First-principles data

| formula | case | functional | remark | result |
|---|---|---|---|---|
| amorphous Si:H at 10 at.% H concentration (cell composition H12Si108) | reaction Si-H + HF → Si-F + H2 of one molecule with one Si-H bond, at one 1.49 Å bond picked as typical, with the attacked Si bonded to 2 H and 2 Si, and the leaving H to 1 Si, in the product | r²SCAN+rVV10 | a learned potential made the glass | Bader charge of the attacked Si 1.34 e; Bader charge of the molecule's F -0.88 e |
| hydrogenated amorphous silicon carbonitride (SiCN:H) with 39% H (modelled as Si36N22C28H54) | reaction Si-C + HCl → Si-Cl + H-C of one molecule with one Si-C bond, at one 1.87 Å bond picked as typical, with the attacked Si bonded to 1 N and 3 C, and the leaving C to 2 H and 2 Si at angles of 105°, 113° and 117° to the bond, before the molecule comes | r²SCAN+rVV10 | the glass is a bond-switching model | Bader charge of the attacked Si 2.86 e; Bader charge of the leaving C -1.46 e |
| amorphous SiO2 with one OH group to six Si (modelled as Si36O75H6) | reaction Si-O + HCl → Si-Cl + H-O of one molecule with one Si-O bond, at one 1.64 Å bond picked as typical, with the attacked Si bonded to 4 O, and the leaving O to 2 Si at an angle of 132° to the bond, with the molecule beside it, before it reacts | r²SCAN+rVV10 | the glass is a bond-switching model | Bader charge of the attacked Si 3.27 e; Bader charge of the leaving O -1.63 e; Bader charge of the molecule's Cl -0.33 e; Bader charge of the transferred H 0.34 e |
| fluorosilicate glass (SiOF) with 7 atomic percent fluorine (model composition Si36F8O68) | reaction Si-O + HCl → Si-Cl + H-O of one molecule with one Si-O bond, at one 1.6 Å bond picked as typical, with the attacked Si bonded to 3 O and 1 F, and the leaving O to 2 Si at an angle of 136° to the bond, before the molecule comes | r²SCAN+rVV10 | the glass is a bond-switching model | Bader charge of the attacked Si 3.27 e; Bader charge of the leaving O -1.63 e |
| OSG network (SiCOH) of composition Si30C10O55H30 with a third as many CH3 groups as silicon atoms | reaction Si-CH3 + NH3 → Si-NH2 + CH4 of one molecule with one Si-CH3 bond, product geometry after breaking one typical 1.83 Å bond that joined the target Si (neighbors: 3 O, 1 C) to the leaving C (neighbors: 3 H, 1 Si, angles to this bond 110°, 111° and 111°) | r²SCAN+rVV10 | the glass is a bond-switching model | Bader charge of the attacked Si 3.23 e; Bader charge of the molecule's N -1.66 e |
| low-k organosilicate glass (SiCOH) with a 2:3 CH3:Si ratio (Si27C18O45H54 supercell) | reaction Si-CH3 + H2 → Si-H + CH4 of one molecule with one Si-CH3 bond, product geometry after breaking one typical 1.84 Å bond that joined the target Si (neighbors: 3 O, 1 C) to the leaving C (neighbors: 3 H, 1 Si, angles to this bond 110°, 110° and 111°) | r²SCAN+rVV10 | the glass is a bond-switching model | Bader charge of the attacked Si 3.12 e; Bader charge of the molecule's attacking H -0.67 e |
| carbon-doped oxide (SiCOH) with one CH3 per Si (amorphous Si22C22O33H66 model) | reaction Si-CH3 + NH3 → Si-NH2 + CH4 of one molecule with one Si-CH3 bond, molecule alongside but not yet reacted, at one 1.84 Å bond between the attacked Si (bonded to 3 O, 1 C) and the leaving C (bonded to 3 H, 1 Si, at 110°, 111° and 113° to the bond), selected for its low transition state | r²SCAN+rVV10 | the glass is a bond-switching model | Bader charge of the attacked Si 3.15 e; Bader charge of the leaving C -0.80 e; Bader charge of the molecule's N -1.22 e; Bader charge of the transferred H 0.40 e |
| organosilicate glass (SiCOH) with CH2 as a quarter of its bridges (modelled as Si32C16O48H32) | reaction Si-O + HBr → Si-Br + H-O of one molecule with one Si-O bond, at one 1.62 Å bond picked as typical, with the attacked Si bonded to 4 O, and the leaving O to 2 Si at an angle of 144° to the bond, at the transition state | r²SCAN+rVV10 | the glass is a bond-switching model; the attacked bond doesn't fully break | Bader charge of the attacked Si 3.16 e; Bader charge of the leaving O -1.51 e; Bader charge of the molecule's Br -0.69 e; Bader charge of the transferred H 0.66 e |
| amorphous SiOCN with 11% H (modelled as Si40O40N18C10H14) | reaction Si-O + HF → Si-F + H-O of one molecule with one Si-O bond, at one 1.63 Å bond picked for a low transition state, with the attacked Si bonded to 4 O, and the leaving O to 2 Si at an angle of 144° to the bond, with the molecule beside it, before it reacts | r²SCAN+rVV10 | the glass is a bond-switching model | Bader charge of the attacked Si 3.26 e; Bader charge of the leaving O -1.63 e; Bader charge of the molecule's F -0.80 e; Bader charge of the transferred H 0.76 e |
| hydrogenated amorphous silicon carbide (SiC:H) with 42% H (modelled as Si40C44H60) | reaction Si-C + H2O → Si-OH + H-C of one molecule with one Si-C bond, at one 1.92 Å bond picked for a low transition state, with the attacked Si bonded to 1 H and 3 C, and the leaving C to 4 Si at angles of 82°, 110° and 130° to the bond, in the product | r²SCAN+rVV10 | the glass is a bond-switching model | Bader charge of the attacked Si 2.87 e; Bader charge of the leaving C -2.07 e; Bader charge of the molecule's O -1.46 e; Bader charge of the transferred H 0.07 e |
| silicon-rich hydrogenated amorphous silicon nitride (SiN:H) with 13% H (modelled as Si52N56H16) | reaction Si-N + NH3 → Si-NH2 + H-N of one molecule with one Si-N bond, at one 1.78 Å bond picked for a low transition state, with the attacked Si bonded to 3 N and 1 Si, and the leaving N to 3 Si at angles of 103° and 113° to the bond, at the transition state | r²SCAN+rVV10 | the glass is a bond-switching model | Bader charge of the attacked Si 2.47 e; Bader charge of the leaving N -2.14 e; Bader charge of the molecule's N -1.53 e; Bader charge of the transferred H 0.52 e |
| amorphous SiO2 | reaction Si-O + H2O → Si-OH + H-O of one molecule with one Si-O bond, at one 1.65 Å bond picked for a low product, with the attacked Si bonded to 4 O, and the leaving O to 2 Si at an angle of 157° to the bond, in the product | r²SCAN+rVV10 | a learned potential made the glass | Bader charge of the attacked Si 3.26 e; Bader charge of the leaving O -1.50 e; Bader charge of the molecule's O -1.47 e; Bader charge of the transferred H 0.68 e |
| amorphous-phase Si2N2O | reaction Si-N + H2 → Si-H + H-N of one molecule with one Si-N bond, at one 1.88 Å bond picked for a low transition state and for a low product, with the attacked Si bonded to 4 N, and the leaving N to 3 Si at angles of 89° and 156° to the bond, at the transition state | r²SCAN+rVV10 | a learned potential made the glass | Bader charge of the attacked Si 3.03 e; Bader charge of the leaving N -2.16 e; Bader charge of the molecule's attacking H -0.17 e; Bader charge of the transferred H 0.06 e |
| amorphous SiN:H containing 20 at.% hydrogen (modeled as Si44N62H26) | reaction Si-H + HBr → Si-Br + H2 of one molecule with one Si-H bond, at one 1.48 Å bond picked as typical, with the attacked Si bonded to 2 H and 2 N, and the leaving H to 1 Si, in the product | r²SCAN+rVV10 | the glass is a bond-switching model | Bader charge of the attacked Si 2.87 e; Bader charge of the molecule's Br -0.70 e |
| amorphous SiBCN (hydrogen content 8 at.%, cell composition Si28B24N54C8H10) | reaction Si-C + NH3 → Si-NH2 + H-C of one molecule with one Si-C bond, molecule alongside but not yet reacted, at one 1.93 Å bond between the attacked Si (bonded to 3 N, 1 C) and the leaving C (bonded to 2 B, 2 Si, at 95°, 112° and 129° to the bond), selected for its low transition state | r²SCAN+rVV10 | the glass is a bond-switching model | Bader charge of the attacked Si 2.96 e; Bader charge of the leaving C -2.48 e; Bader charge of the molecule's N -1.44 e; Bader charge of the transferred H 0.44 e |
| hydrogenated amorphous SiCN with 21 atomic percent hydrogen (simulated as Si46N32C26H28) | reaction Si-C + HF → Si-F + H-C of one molecule with one Si-C bond, single representative site, Si-C length 1.91 Å, attacked Si coordination 2 N + 2 C, leaving C coordination 1 H + 3 Si, angles at C of 97, 112 and 127 deg to the bond, intact molecule beside it | r²SCAN+rVV10 | the glass is a bond-switching model | Bader charge of the attacked Si 2.89 e; Bader charge of the leaving C -2.12 e; Bader charge of the molecule's F -0.80 e; Bader charge of the transferred H 0.71 e |
| amorphous Si40O70 cell representing SiOₓ at x = 1.75 | reaction Si-O + HF → Si-F + H-O of one molecule with one Si-O bond, in the activated complex for reaction at Si in 4-fold O coordination, cleaving a typical 1.62 Å bond to O that links 2 Si at an angle of 125° | r²SCAN+rVV10 | the glass is a bond-switching model; the attacked bond doesn't fully break | Bader charge of the attacked Si 3.27 e; Bader charge of the leaving O -1.55 e; Bader charge of the molecule's F -0.80 e; Bader charge of the transferred H 0.68 e |
| amorphous SiOC (9 at.% C, no H, modeled as Si42C10O64) | reaction Si-C + H2 → Si-H + H-C of one molecule with one Si-C bond, at one 1.98 Å bond picked for a low transition state and for a low product, with the attacked Si bonded to 3 O and 1 C, and the leaving C to 4 Si at angles of 108°, 108° and 120° to the bond, in the product | r²SCAN+rVV10 | the glass is a bond-switching model | Bader charge of the attacked Si 3.12 e; Bader charge of the leaving C -2.18 e; Bader charge of the molecule's attacking H -0.66 e; Bader charge of the transferred H 0.08 e |
| BPSG oxide with atomic ratios B/Si = 3/14 and P/Si = 2/14 (simulation cell Si28B6P4O75) | reaction Si-O + H2O → Si-OH + H-O of one molecule with one Si-O bond, initial adsorbate-free structure, one representative bond, r = 1.64 Å, attacked atom Si (neighbors O ×4), leaving atom O (neighbors Si ×2, bond angle 128°) | r²SCAN+rVV10 | the glass is a bond-switching model | Bader charge of the attacked Si 3.28 e; Bader charge of the leaving O -1.63 e |
| amorphous MgSiO3 | reaction Si-O + NH3 → Si-NH2 + H-O of one molecule with one Si-O bond, at one 1.56 Å bond picked for a low transition state and for a low product, with the attacked Si bonded to 4 O, and the leaving O to 1 Si and 1 Mg at an angle of 135° to the bond, before the molecule comes | r²SCAN+rVV10 | a learned potential made the glass | Bader charge of the attacked Si 3.21 e; Bader charge of the leaving O -1.60 e |